First-principles data

- Al(111) (clean surface), Ru atom (in C5H5Ru; bonded to 5 C, and to 4 Al of the surface) of the adsorbed product of the step RuCp2 → Ru(C5H5)* + C5H5*, 0.91 nm⁻² coverage: RPBE ΔSCF on r2SCAN+rVV10 geometries (remark: not checked against measurements; the product may have lower forms; less sure for a transition metal in a compound) core-level Ru 3d5/2 binding-energy shift (relative to Ru bonded to 10 C in gaseous RuCp2, after adding the adsorbate-free surface's work function) -2.30 eV
- hydroxylated m-ZrO₂(1̄11) at a bridging OH coverage of 4.5 nm⁻², Ru atom (bonded to 8 C) of intact adsorbed RuCpEt(CO)2, 0.75 nm⁻² coverage: HSE06 ΔSCF on r2SCAN+rVV10 geometries (remark: not checked against measurements; less sure for a transition metal in a compound) core-level Ru 3d5/2 binding-energy shift (relative to Ru bonded to 8 C in gaseous RuCpEt(CO)2) -0.19 eV
- adsorbate-free (100) surface of Si₀.₅Ge₀.₅ with p(2×2)-ordered tilted dimers, Ru atom (bonded to H and 6 C, and to 2 Si and Ge of the surface) of intact adsorbed Ru(EtCp)2, 0.82 nm⁻² coverage: HSE06 ΔSCF on r2SCAN+rVV10 geometries (remark: not checked against measurements; one random arrangement of the alloy; partly dissociated, with a bond stretched by over 18%; less sure for a transition metal in a compound) core-level Ru 3d5/2 binding-energy shift (relative to Ru bonded to 10 C in gaseous Ru(EtCp)2) -0.15 eV
- hydroxyl-terminated α-Al₂O₃(0001) at a bridging OH coverage of 15.3 nm⁻², Ru atom (in a molecule with no bond to the surface; bonded to 7 C) of intact adsorbed tricarbonyl(2,3-dimethylbutadiene)ruthenium, 0.73 nm⁻² coverage: HSE06 ΔSCF on r2SCAN+rVV10 geometries (remark: not checked against measurements; less sure for a transition metal in a compound) core-level Ru 3d5/2 binding-energy shift (relative to Ru bonded to 7 C in gaseous Ru(dmbd)(CO)3) -1.24 eV
- NiSi(010) (clean surface, Pnma indexing, b = shortest axis), Ru atom (bonded to H and 6 C, and to 2 Si and Ni of the surface) of intact adsorbed RuCp2, 0.89 nm⁻² coverage: r2SCAN ΔSCF on r2SCAN+rVV10 geometries (remark: not checked against measurements; the thin slab distorts; the surface is metastable, as it has a lower form; partly dissociated, with a bond stretched by over 18%; less sure for a transition metal in a compound) core-level Ru 3d5/2 binding-energy shift (relative to Ru bonded to 10 C in gaseous RuCp2, after adding the adsorbate-free surface's work function) -0.96 eV, initial-state part of the Ru 3d5/2 shift (relative to Ru bonded to 10 C in gaseous RuCp2, after adding the adsorbate-free surface's work function) 1.89 eV, final-state (screening) part of the Ru 3d5/2 shift (relative to Ru bonded to 10 C in gaseous RuCp2, after adding the adsorbate-free surface's work function) -2.85 eV
- clean RuAl(110) slab, surface Ru atom (bonded to 6 Al and 4 Ru, and to C of the adsorbate; 0.1 Å above the adsorbate-free surface's top heavy atom; one of 4 alike) beside intact adsorbed MgCp2, 1.00 nm⁻² coverage: RPBE ΔSCF on r2SCAN+rVV10 geometries (remark: its lab check passed, but had no case like this; partly dissociated, with a bond stretched by over 18%; at best metastable, as a reacted form is lower) core-level Ru 3d5/2 binding-energy shift (relative to the substrate's own line) -0.04 eV
- Cu(100) (clean surface), Ru atom (bonded to H and 6 C, and to 4 Cu of the surface) of intact adsorbed Ru(EtCp)2, 0.99 nm⁻² coverage: r2SCAN ΔSCF on r2SCAN+rVV10 geometries (remark: not checked against measurements; partly dissociated, with a bond stretched by over 18%; less sure for a transition metal in a compound) core-level Ru 3d5/2 binding-energy shift (relative to Ru bonded to 10 C in gaseous Ru(EtCp)2, after adding the adsorbate-free surface's work function) -1.25 eV, initial-state part of the Ru 3d5/2 shift (relative to Ru bonded to 10 C in gaseous Ru(EtCp)2, after adding the adsorbate-free surface's work function) 1.66 eV, final-state (screening) part of the Ru 3d5/2 shift (relative to Ru bonded to 10 C in gaseous Ru(EtCp)2, after adding the adsorbate-free surface's work function) -2.91 eV
- Co(0001) (clean surface), Ru atom (bonded to 6 C, and to 4 Co of the surface) of intact adsorbed RuCp2, 1.19 nm⁻² coverage: PBEsol ΔSCF on r2SCAN+rVV10 geometries (remark: not checked against measurements; partly dissociated, with a bond stretched by over 18%; at best metastable, as a reacted form is lower; about the mean of a spin-split line; less sure for a transition metal in a compound) core-level Ru 3d5/2 binding-energy shift (relative to Ru bonded to 10 C in gaseous RuCp2, after adding the adsorbate-free surface's work function) -0.95 eV
- clean MgO(100) slab, Ru atom (in a molecule with no bond to the surface; bonded to 10 C) of intact adsorbed Ru(EtCp)2, 0.71 nm⁻² coverage: r2SCAN ΔSCF on r2SCAN+rVV10 geometries (remark: not checked against measurements; less sure for a transition metal in a compound) core-level Ru 3d5/2 binding-energy shift (relative to Ru bonded to 10 C in gaseous Ru(EtCp)2) -0.62 eV, initial-state part of the Ru 3d5/2 shift (relative to Ru bonded to 10 C in gaseous Ru(EtCp)2) 0.06 eV, final-state (screening) part of the Ru 3d5/2 shift (relative to Ru bonded to 10 C in gaseous Ru(EtCp)2) -0.68 eV